Formula & Space group & Case & experimental value & Functional & Remark & Result \\
\hline
Fe$_3$CrO$_6$ & R3 & under biaxial strain of -1% in the (0001) plane & - & GGA-PBEsol & - & highest spin moment of any atom 3.600 Bohr magnetons \\
MoNi$_6$Si$_6$ & P6/mmm & under biaxial strain of +2.4% in the (0001) plane & - & optB86b-vdW & doubtful & mean density of states in a window of roughly ±0.4 eV centred on E$_F$ 0.424 states/eV per atom \\
ZnHgTe$_2$ & R3m & under biaxial strain of +3% in the (0001) plane & - & GGA-PBEsol & - & perpendicular strain ε$_⊥$ along the (0001) normal -2.125 % \\
CdZnSe2 & P-4m2 & - & - & GGA-PBEsol & - & total-energy difference E − E_P3m1 -14.80 meV/atom \\
Al$_2$Ga$_3$P$_3$As$_2$ & R3m & applied [0001]–[1$\bar{1}$00] shear of +3% & - & GGA-PBEsol & - & calculated band-gap energy 1.03 eV \\
ScCu3Se3 & R-3 & - & ScCu3Se3 (trigonal, Cu2Gd2/3Se2 type): density = 6.34 g/cm³ (X-ray) & r²SCAN & - & cell length a 6.818 Å; unit cell dimension c 19.32 Å; mass per unit volume 6.053 g cm⁻³; avg. NN distance r$_{NN}$ 2.453 Å; shortest bond length from Sc to its first coordination sphere 2.732 Å; distance from scandium to the furthest atom in its first coordination sphere 2.744 Å \\
Al$_3$CuPt$_4$ & P3m1 & - & - & MACE-MPA-0 (machine-learned potential) & without LO-TO splitting & maximum zone-center phonon frequency (no LO-TO splitting) 365 cm-1 \\
CuGaS2 & P4/mmm & -1.6% uniaxial strain along [001] & - & PBE+D3(BJ) & - & lowest Γ-point phonon frequency excluding acoustic modes (imaginary reported as negative) 62.22 cm-1 \\